Computed values

With r²SCAN, we obtain for intermetallic Mg3NiPt2 (Cmmm) an imaginary part of the dielectric constant due to interband transitions at 0.5 eV of 22, an imaginary part of the dielectric constant due to interband transitions at 0.75 eV of 26, an imaginary part of the dielectric constant due to interband transitions at 1 eV of 26, an imaginary part of the dielectric constant due to interband transitions at 1.25 eV of 24, an imaginary part of the dielectric constant due to interband transitions at 1.5 eV of 23 and an imaginary part of the dielectric constant due to interband transitions at 2 eV of 17.
With r²SCAN, we obtain for intermetallic SrMg4In (Pmma) an imaginary part of the dielectric constant due to interband transitions at 0.5 eV of 25, an imaginary part of the dielectric constant due to interband transitions at 0.75 eV of 27, an imaginary part of the dielectric constant due to interband transitions at 1 eV of 38, an imaginary part of the dielectric constant due to interband transitions at 1.25 eV of 47, an imaginary part of the dielectric constant due to interband transitions at 1.5 eV of 49 and an imaginary part of the dielectric constant due to interband transitions at 2 eV of 29.
Calculations on MgNiSn4 (I4/mcm) with r²SCAN yield an imaginary part of the dielectric constant due to interband transitions at 0.5 eV of 103, an imaginary part of the dielectric constant due to interband transitions at 0.75 eV of 73, an imaginary part of the dielectric constant due to interband transitions at 1 eV of 46, an imaginary part of the dielectric constant due to interband transitions at 1.25 eV of 38, an imaginary part of the dielectric constant due to interband transitions at 1.5 eV of 36 and an imaginary part of the dielectric constant due to interband transitions at 2 eV of 36.
With r²SCAN, we obtain for SrPt5Ge2 (strontium platinum germanide) (Immm) an imaginary part of the dielectric constant due to interband transitions at 0.5 eV of 46, an imaginary part of the dielectric constant due to interband transitions at 0.75 eV of 47, an imaginary part of the dielectric constant due to interband transitions at 1 eV of 37, an imaginary part of the dielectric constant due to interband transitions at 1.25 eV of 30, an imaginary part of the dielectric constant due to interband transitions at 1.5 eV of 25 and an imaginary part of the dielectric constant due to interband transitions at 2 eV of 21.
With r²SCAN, we obtain for Sr2AuZn3Ge4 (P-4m2) an imaginary part of the dielectric constant due to interband transitions at 3 eV of 15 and an imaginary part of the dielectric constant due to interband transitions at 5 eV of 6.8.
Calculations on intermetallic La2Pd3ZnSn4 (P-4m2) with r²SCAN yield an imaginary part of the dielectric constant due to interband transitions at 3 eV of 11 and an imaginary part of the dielectric constant due to interband transitions at 5 eV of 8.0.
With r²SCAN, we obtain for LaNi2Ga3 (P6/mmm) an imaginary part of the dielectric constant due to interband transitions at 0.5 eV of 29, an imaginary part of the dielectric constant due to interband transitions at 0.75 eV of 17, an imaginary part of the dielectric constant due to interband transitions at 1 eV of 13, an imaginary part of the dielectric constant due to interband transitions at 1.25 eV of 13, an imaginary part of the dielectric constant due to interband transitions at 1.5 eV of 23 and an imaginary part of the dielectric constant due to interband transitions at 2 eV of 15.
With r²SCAN, we obtain for intermetallic Hf4RhAl (I422) an imaginary part of the dielectric constant due to interband transitions at 3 eV of 14 and an imaginary part of the dielectric constant due to interband transitions at 5 eV of 7.5.
With r²SCAN, we obtain for Ru2TaGe (ruthenium tantalum germanide) (I4/mmm) an imaginary part of the dielectric constant due to interband transitions at 3 eV of 35 and an imaginary part of the dielectric constant due to interband transitions at 5 eV of 14.
With r²SCAN, we obtain for ZrNiCuAl (F-43m) an imaginary part of the dielectric constant due to interband transitions at 3 eV of 14 and an imaginary part of the dielectric constant due to interband transitions at 5 eV of 12.
Calculations on SrCaAu2 (Amm2) with r²SCAN yield an imaginary part of the dielectric constant due to interband transitions at 0.5 eV of 31, an imaginary part of the dielectric constant due to interband transitions at 0.75 eV of 35, an imaginary part of the dielectric constant due to interband transitions at 1 eV of 27, an imaginary part of the dielectric constant due to interband transitions at 1.25 eV of 17, an imaginary part of the dielectric constant due to interband transitions at 1.5 eV of 12 and an imaginary part of the dielectric constant due to interband transitions at 2 eV of 5.9.
With r²SCAN, we obtain for intermetallic FeRh2Cu2 (R-3m) an imaginary part of the dielectric constant due to interband transitions at 0.5 eV of 58, an imaginary part of the dielectric constant due to interband transitions at 0.75 eV of 46, an imaginary part of the dielectric constant due to interband transitions at 1 eV of 40, an imaginary part of the dielectric constant due to interband transitions at 1.25 eV of 38, an imaginary part of the dielectric constant due to interband transitions at 1.5 eV of 32 and an imaginary part of the dielectric constant due to interband transitions at 2 eV of 28.
Calculations on Ti2MoIr (P4/mmm) with r²SCAN yield an imaginary part of the dielectric constant due to interband transitions at 3 eV of 21 and an imaginary part of the dielectric constant due to interband transitions at 5 eV of 14.
Calculations on PdAgAu6 (P4/mmm) with r²SCAN yield an imaginary part of the dielectric constant due to interband transitions at 0.5 eV of 57, an imaginary part of the dielectric constant due to interband transitions at 0.75 eV of 20, an imaginary part of the dielectric constant due to interband transitions at 1 eV of 10, an imaginary part of the dielectric constant due to interband transitions at 1.25 eV of 7.8, an imaginary part of the dielectric constant due to interband transitions at 1.5 eV of 9.3 and an imaginary part of the dielectric constant due to interband transitions at 2 eV of 9.0.
With r²SCAN, we obtain for GdMn2Ge2 (gadolinium manganese germanide) (I4/mmm) an imaginary part of the dielectric constant due to interband transitions at 0.5 eV of 28, an imaginary part of the dielectric constant due to interband transitions at 0.75 eV of 24, an imaginary part of the dielectric constant due to interband transitions at 1 eV of 19, an imaginary part of the dielectric constant due to interband transitions at 1.25 eV of 17, an imaginary part of the dielectric constant due to interband transitions at 1.5 eV of 16 and an imaginary part of the dielectric constant due to interband transitions at 2 eV of 16.
Calculations on Ag12AlSn3 (P4/mmm) with r²SCAN yield an imaginary part of the dielectric constant due to interband transitions at 3 eV of 8.8 and an imaginary part of the dielectric constant due to interband transitions at 5 eV of 4.4.
Calculations on intermetallic LaMg2Zn2Sn2 (R-3m) with r²SCAN yield an imaginary part of the dielectric constant due to interband transitions at 3 eV of 18 and an imaginary part of the dielectric constant due to interband transitions at 5 eV of 4.1.
With r²SCAN, we obtain for intermetallic V2WFe (Pmma) an imaginary part of the dielectric constant due to interband transitions at 3 eV of 22 and an imaginary part of the dielectric constant due to interband transitions at 5 eV of 13.
With r²SCAN, we obtain for Al2Ti5N3 (aluminum titanium nitride) (R-3m) an imaginary part of the dielectric constant due to interband transitions at 0.5 eV of 47, an imaginary part of the dielectric constant due to interband transitions at 0.75 eV of 38, an imaginary part of the dielectric constant due to interband transitions at 1 eV of 30, an imaginary part of the dielectric constant due to interband transitions at 1.25 eV of 33, an imaginary part of the dielectric constant due to interband transitions at 1.5 eV of 35 and an imaginary part of the dielectric constant due to interband transitions at 2 eV of 19.
With r²SCAN, we obtain for intermetallic Sc3Pd2PtGa3 (P-62m) an imaginary part of the dielectric constant due to interband transitions at 0.5 eV of 27, an imaginary part of the dielectric constant due to interband transitions at 0.75 eV of 26, an imaginary part of the dielectric constant due to interband transitions at 1 eV of 26, an imaginary part of the dielectric constant due to interband transitions at 1.25 eV of 31, an imaginary part of the dielectric constant due to interband transitions at 1.5 eV of 19 and an imaginary part of the dielectric constant due to interband transitions at 2 eV of 26.
With r²SCAN, we obtain for SrRh12B6 (strontium rhodium boride) (R-3m) an imaginary part of the dielectric constant due to interband transitions at 0.5 eV of 88, an imaginary part of the dielectric constant due to interband transitions at 0.75 eV of 53, an imaginary part of the dielectric constant due to interband transitions at 1 eV of 39, an imaginary part of the dielectric constant due to interband transitions at 1.25 eV of 33, an imaginary part of the dielectric constant due to interband transitions at 1.5 eV of 31 and an imaginary part of the dielectric constant due to interband transitions at 2 eV of 21.
Calculations on LaNi5Sn2 (Immm) with r²SCAN yield an imaginary part of the dielectric constant due to interband transitions at 0.5 eV of 93, an imaginary part of the dielectric constant due to interband transitions at 0.75 eV of 63, an imaginary part of the dielectric constant due to interband transitions at 1 eV of 41, an imaginary part of the dielectric constant due to interband transitions at 1.25 eV of 29, an imaginary part of the dielectric constant due to interband transitions at 1.5 eV of 21 and an imaginary part of the dielectric constant due to interband transitions at 2 eV of 13.
Calculations on RhAs (rhodium arsenide) (Pnma) with r²SCAN yield an imaginary part of the dielectric constant due to interband transitions at 3 eV of 15 and an imaginary part of the dielectric constant due to interband transitions at 5 eV of 15.
With r²SCAN, we obtain for intermetallic ZrNi2Sn2 (P4/nmm) an imaginary part of the dielectric constant due to interband transitions at 3 eV of 14 and an imaginary part of the dielectric constant due to interband transitions at 5 eV of 10.